Calculated properties

Compound	Symmetry	System	Method	Remark	Result
amorphous HfO2 with 6.7 OH per nm²	-	reaction [C4H10O3Si]H* + HfCp(NMe2)3 → [C4H10O3Si]Hf(C5H5)(NMe2)2* + HNMe2 (HfCp(NMe2)3 = (cyclopentadienyl)tris(dimethylamido)hafnium) at a full inhibitor layer of butyltrihydroxysilane (bound by Si(nBu)(OH)3 + OH* → SiC4H11O3* + H2O; 4.2 per nm²), less one molecule per cell,, 1.19 nm² cell, gas at 10 Pa	transition-state theory on rev-vdW-DF2//r²SCAN+rVV10	not checked against measurements; an unconfirmed saddle; one patch of a glass that a learned potential made; the reference layer relaxed to a lower form; the separated products may be too high; with estimated vibrations	log10(r_net / s⁻¹) per site at 150 °C, competing reactions neglected 2.4; log10(r_net / s⁻¹) per site at 250 °C, competing reactions neglected 1.1; log10(r_net / s⁻¹) per site at 350 °C, competing reactions neglected 0.3
wurtzite GaN	P63mc	B on Ga's site next to interstitial H, charge +1, Cs symmetry, local vibrational mode: the 2nd highest of 13	HSE06 at r²SCAN's lattice	-	harmonic wavenumber ν̃ 961 cm-1
amorphous InGaZnO_x (In/Ga/Zn molar ratio 3/1/1)	-	O atom (neighbours In at 2.06 Å (which has 7 O), In at 2.09 Å (6 O), In at 2.15 Å (5 O)), pristine structure from quench run 1, 1 eV line broadening, absolute energy scale set by the measured peak of ZnO	r²SCAN with half a core hole	not checked against measurements; a learned potential made the glass	X-ray absorption cross-section σ at O K-edge peak 1 of 4 1.07 Mb; X-ray absorption cross-section σ at the 2nd of 4 O K-edge peaks 0.76 Mb; peak absorption cross section σ_peak at the oxygen K edge (3rd peak out of 4) 0.91 Mb; O K-edge absorption cross section at the 4th of 4 peaks 0.42 Mb
4H-silicon carbide	P63mc, No. 186	Fe(i) migration, path: the lowest for long-range travel within one plane, charge +2	GGA-PBEsol	a change of spin could lower the barrier; a rival form or path lies close; the supercell may bias an open shell's anisotropy; not checked against measurements	lowest eigenvalue of the saddle-point elastic dipole tensor relative to the orientation-averaged ground state (positive for lattice expansion) 3.0 eV; middle principal value of the elastic dipole difference between the transition state and the orientational average of the ground state, positive for expansion 12.9 eV; maximum eigenvalue of the elastic dipole difference P_saddle − ⟨Pgs⟩, with ⟨ ⟩ the average over orientations (positive = expansive) 22.7 eV
Cl/Ge(111) at a coverage of one Cl on every top-layer Ge atom	-	etch step (*Ge)3GeCl + H2O(g) + H2O(g) → (*Ge)3Ge(OH) + HCl(g) + H2O(g) (H2O replacing Cl, with a second H2O as the proton's relay), in-plane cell area of 1.25 nm²	RPBE//r²SCAN+rVV10	not checked against measurements	co-adsorption energy of the two reactant molecules (negative if bound) -0.05 eV; reaction energy from separated reactants to separated products 0.44 eV; ΔE (separated reactants → adsorbed products) 0.25 eV; E_des (both gaseous products together) 0.19 eV
[Sc(C3H2O4)(H2O)4]+ in water	-	octahedral, singlet, ligand bound by 2 carboxyl O; ligand, in any protonation state: malonate	ωB97M-V/SMD//B3LYP-D4 with no outer waters	-	HOMO energy level (E_HOMO) -10.144 eV; LUMO energy (may be a diffuse state) 0.402 eV; implicit solvation energy -525.2 kJ/mol; dipole moment (origin at the center of mass) 27.11 D
ZnInGaO4	R3m	Mg on In's site, ordered model, charge +1	r²SCAN	-	d(Mg–O) for the 6th nearest O atom 2.19 Å; spring constant along the line from magnesium to the 6th closest oxygen atom 0.4 eV/Å²
palladium silicide	P-62m, No. 189	palladium vacancy (VPd)	r²SCAN + transition-state theory with r²SCAN vibrations	this method missed its lab check on diffusion in compounds; the vibrations may not be converged with the k-points; the crystal distorts easily, so it may depend on the cell; may be far off, as the crystal is nearly unstable	log10 of the defect diffusion coefficient along the c axis in cm²/s at 300 °C -9.9